Simulation summary

## amorphous 3:1:2 indium-gallium-zinc oxide, O atom (bonded to 2 In and 1 Ga; 3.27 Å from the defect) at an O vacancy (charge +2; the missing O was bonded to 3 In and 1 Zn; nearest metals Zn at 1.9 Å, In at 1.9 Å, In at 2.6 Å, In at 2.9 Å and In at 3.0 Å)
DFT (r2SCAN) results
remark: not checked against measurements; a learned potential made the glass; without the cell's charged background, about 0.2 eV higher per unit of positive charge; with the core hole its sign may differ
O 1s binding energy shift in the initial-state approximation, relative to the O mean in the pristine film: 0.07 eV
initial-state oxygen 1s core-electron binding energy minus that of the same atom without the defect: -0.23 eV

## amorphous 1:2:1 indium-gallium-zinc oxide, O atom (of a hydroxyl; neighbours Ga at 2.07 Å (which has 5 O), In at 2.23 Å (6 O), In at 2.25 Å (5 O); H at 0.978 Å; 0.98 Å from the defect) at interstitial H (charge +1; as a hydroxyl; nearest metals Ga at 2.5 Å, In at 2.7 Å, Zn at 2.7 Å, In at 2.9 Å and Ga at 2.9 Å)
DFT (r2SCAN) results
remark: not checked against measurements; a learned potential made the glass; without the cell's charged background, about 0.2 eV higher per unit of positive charge; with the core hole its sign may differ
O 1s binding energy shift in the initial-state approximation, relative to the O mean in the pristine film: 0.63 eV
initial-state oxygen 1s core-electron binding energy minus that of the same atom without the defect: 1.06 eV

## amorphous 1:1:4 indium-gallium-zinc oxide, O atom (bonded to 1 Ga and 3 Zn; 2.96 Å from the defect) at an O vacancy holding one H (charge -1; as H on metal; the missing O was bonded to 1 In and 3 Zn; nearest metals Ga at 1.5 Å, In at 1.8 Å, Zn at 2.5 Å, Zn at 2.6 Å and Zn at 3.3 Å)
DFT (r2SCAN) results
remark: not checked against measurements; a learned potential made the glass; metals trap two of the electrons, and in HSE06 such forms are almost never as stable as charge +1; without the cell's charged background, about 0.2 eV higher per unit of positive charge; with the core hole its sign may differ
O 1s binding energy shift in the initial-state approximation, relative to the O mean in the pristine film: 0.13 eV
initial-state oxygen 1s core-electron binding energy minus that of the same atom without the defect: -0.07 eV

## amorphous 10:1:1 indium-gallium-zinc oxide, O atom (bonded to 2 In and 1 Ga; 2.83 Å from the defect) at an O vacancy holding two H (charge 0; as two H on metals; the missing O was bonded to 3 In; nearest metals In at 1.7 Å, In at 2.3 Å, In at 2.3 Å, In at 3.1 Å and In at 3.6 Å)
DFT (r2SCAN) results
remark: not checked against measurements; a learned potential made the glass; with the core hole its sign may differ
O 1s binding energy shift in the initial-state approximation, relative to the O mean in the pristine film: 0.72 eV
initial-state oxygen 1s core-electron binding energy minus that of the same atom without the defect: -0.14 eV

## amorphous phase of InGaZnO<sub>4</sub> (3 K/ps quench), O atom (bonded to 2 In and 2 Ga; 2.80 Å from the defect) at interstitial H (charge +1; as a hydroxyl; nearest metals Zn at 2.4 Å, In at 2.6 Å, In at 2.7 Å, In at 2.8 Å and In at 2.8 Å)
DFT (r2SCAN) results
remark: not checked against measurements; a learned potential made the glass; without the cell's charged background, about 0.2 eV higher per unit of positive charge; with the core hole its sign may differ
O 1s binding energy shift in the initial-state approximation, relative to the O mean in the pristine film: -0.17 eV
initial-state oxygen 1s core-electron binding energy minus that of the same atom without the defect: 0.02 eV

## amorphous oxide of In and Ga in the atomic ratio 3:1, O atom (bonded to 4 In; 2.90 Å from the defect) at interstitial H (charge +1; as a hydroxyl; nearest metals In at 2.6 Å, In at 2.6 Å, Ga at 2.8 Å, In at 2.8 Å and In at 3.2 Å)
DFT (r2SCAN) results
remark: not checked against measurements; a learned potential made the glass; includes a lasting rearrangement of the glass; without the cell's charged background, about 0.2 eV higher per unit of positive charge; with the core hole its sign may differ
O 1s binding energy shift in the initial-state approximation, relative to the O mean in the pristine film: -0.11 eV
initial-state oxygen 1s core-electron binding energy minus that of the same atom without the defect: 0.11 eV

## amorphous 3:2:1 indium-gallium-zinc oxide, O atom (bonded to 2 In, 1 Ga and 1 Zn; 3.70 Å from the defect) at interstitial H (charge -1; as a hydroxyl; nearest metals Zn at 2.3 Å, In at 2.5 Å, Ga at 2.6 Å, In at 2.8 Å and In at 3.4 Å)
DFT (r2SCAN) results
remark: not checked against measurements; a learned potential made the glass; it may ionize in a larger cell; metals trap two of the electrons, and in HSE06 such forms are almost never as stable as charge +1; without the cell's charged background, about 0.2 eV higher per unit of positive charge; with the core hole its sign may differ
O 1s binding energy shift in the initial-state approximation, relative to the O mean in the pristine film: 0.87 eV
initial-state oxygen 1s core-electron binding energy minus that of the same atom without the defect: -0.10 eV

## amorphous 3:1:1 indium-gallium-zinc oxide, O atom (bonded to 3 In and 1 Ga; 2.58 Å from the defect) at an O vacancy (charge +2; the missing O was bonded to 4 In; nearest metals In at 2.4 Å, Ga at 2.4 Å, In at 2.6 Å, In at 2.7 Å and In at 2.7 Å)
DFT (r2SCAN) results
remark: not checked against measurements; a learned potential made the glass; the structure isn't a minimum in HSE06; without the cell's charged background, about 0.2 eV higher per unit of positive charge; with the core hole its sign may differ
O 1s binding energy shift in the initial-state approximation, relative to the O mean in the pristine film: 0.82 eV
initial-state oxygen 1s core-electron binding energy minus that of the same atom without the defect: 0.39 eV

## amorphous 2:1:1 indium-gallium-zinc oxide, O atom (bonded to 3 In and 1 Zn; 3.14 Å from the defect) at interstitial H (charge +1; as a hydroxyl; nearest metals Zn at 2.4 Å, In at 2.6 Å, Zn at 2.6 Å, Ga at 2.7 Å and In at 2.8 Å)
DFT (r2SCAN) results
remark: not checked against measurements; a learned potential made the glass; includes a lasting rearrangement of the glass; without the cell's charged background, about 0.2 eV higher per unit of positive charge; with the core hole its sign may differ
O 1s binding energy shift in the initial-state approximation, relative to the O mean in the pristine film: -0.15 eV
initial-state oxygen 1s core-electron binding energy minus that of the same atom without the defect: 0.01 eV

## amorphous oxide of In and Zn in the atomic ratio 2:1, O atom (bonded to 3 In; 3.17 Å from the defect) at an O vacancy (charge 0; the missing O was bonded to 3 In; nearest metals In at 1.6 Å, In at 2.0 Å, In at 2.3 Å, In at 3.6 Å and In at 3.6 Å)
DFT (r2SCAN) results
remark: not checked against measurements; a learned potential made the glass; it may ionize in a larger cell; with the core hole its sign may differ
O 1s binding energy shift in the initial-state approximation, relative to the O mean in the pristine film: -0.25 eV
initial-state oxygen 1s core-electron binding energy minus that of the same atom without the defect: 0.15 eV

## amorphous oxide of Ga and Zn in the atomic ratio 1:1, O atom (bonded to 1 Ga and 3 Zn; 3.98 Å from the defect) at an O vacancy holding one H (charge +1; as H on metal; the missing O was bonded to 1 Ga and 3 Zn; nearest metals Zn at 1.7 Å, Zn at 1.8 Å, Zn at 2.6 Å, Ga at 3.2 Å and Ga at 3.2 Å)
DFT (r2SCAN) results
remark: not checked against measurements; a learned potential made the glass; includes a lasting rearrangement of the glass; without the cell's charged background, about 0.2 eV higher per unit of positive charge; with the core hole its sign may differ
O 1s binding energy shift in the initial-state approximation, relative to the O mean in the pristine film: -0.28 eV
initial-state oxygen 1s core-electron binding energy minus that of the same atom without the defect: 0.22 eV

## amorphous 5:1:3 indium-gallium-zinc oxide, O atom (bonded to 1 In, 1 Ga and 2 Zn; 2.69 Å from the defect) at interstitial H (charge -1; as a hydroxyl; nearest metals Zn at 2.4 Å, In at 2.6 Å, In at 2.7 Å, In at 2.7 Å and In at 2.8 Å)
DFT (r2SCAN) results
remark: not checked against measurements; a learned potential made the glass; it may ionize in a larger cell; metals trap two of the electrons, and in HSE06 such forms are almost never as stable as charge +1; without the cell's charged background, about 0.2 eV higher per unit of positive charge; with the core hole its sign may differ
O 1s binding energy shift in the initial-state approximation, relative to the O mean in the pristine film: -0.28 eV
initial-state oxygen 1s core-electron binding energy minus that of the same atom without the defect: -0.19 eV

## amorphous In-Ga-Zn oxide (In:Ga:Zn = 4:2:3), O atom (bonded to 2 In and 2 Zn; 2.80 Å from the defect) at an O vacancy (charge +2; the missing O was bonded to 2 In, 1 Ga and 1 Zn; nearest metals Ga at 2.0 Å, In at 2.1 Å, In at 2.5 Å, Zn at 2.6 Å and Zn at 3.2 Å)
DFT (r2SCAN) results
remark: not checked against measurements; a learned potential made the glass; without the cell's charged background, about 0.2 eV higher per unit of positive charge; with the core hole its sign may differ
O 1s binding energy shift in the initial-state approximation, relative to the O mean in the pristine film: 0.31 eV
initial-state oxygen 1s core-electron binding energy minus that of the same atom without the defect: 0.24 eV

## amorphous In-Ga oxide (In:Ga = 1:5), O atom (bonded to 1 In and 2 Ga; 2.68 Å from the defect) at an O vacancy holding one H (charge +1; as H on metal; the missing O was bonded to 3 Ga; nearest metals Ga at 1.8 Å, Ga at 2.2 Å, Ga at 2.3 Å, Ga at 2.8 Å and Ga at 3.4 Å)
DFT (r2SCAN) results
remark: not checked against measurements; a learned potential made the glass; without the cell's charged background, about 0.2 eV higher per unit of positive charge; with the core hole its sign may differ
O 1s binding energy shift in the initial-state approximation, relative to the O mean in the pristine film: 0.01 eV
initial-state oxygen 1s core-electron binding energy minus that of the same atom without the defect: 0.12 eV

## amorphous 1:1:2 indium-gallium-zinc oxide, O atom (bonded to 1 In, 1 Ga and 1 Zn; 3.81 Å from the defect) at interstitial H (charge -1; as a hydroxyl; nearest metals Zn at 2.5 Å, In at 2.6 Å, Zn at 2.6 Å, Zn at 2.9 Å and Zn at 3.0 Å)
DFT (r2SCAN) results
remark: not checked against measurements; a learned potential made the glass; it may ionize in a larger cell; metals trap two of the electrons, and in HSE06 such forms are almost never as stable as charge +1; includes a lasting rearrangement of the glass; without the cell's charged background, about 0.2 eV higher per unit of positive charge; with the core hole its sign may differ
O 1s binding energy shift in the initial-state approximation, relative to the O mean in the pristine film: -0.18 eV
initial-state oxygen 1s core-electron binding energy minus that of the same atom without the defect: 0.02 eV

## amorphous oxide of In and Zn in the atomic ratio 1:3, O atom (bonded to 2 In and 2 Zn; 3.68 Å from the defect) at interstitial H (charge -1; as a hydroxyl; nearest metals In at 2.3 Å, Zn at 2.4 Å, Zn at 2.6 Å, In at 2.7 Å and Zn at 2.7 Å)
DFT (r2SCAN) results
remark: not checked against measurements; a learned potential made the glass; it may ionize in a larger cell; metals trap two of the electrons, and in HSE06 such forms are almost never as stable as charge +1; without the cell's charged background, about 0.2 eV higher per unit of positive charge; with the core hole its sign may differ
O 1s binding energy shift in the initial-state approximation, relative to the O mean in the pristine film: 0.15 eV
initial-state oxygen 1s core-electron binding energy minus that of the same atom without the defect: 0.22 eV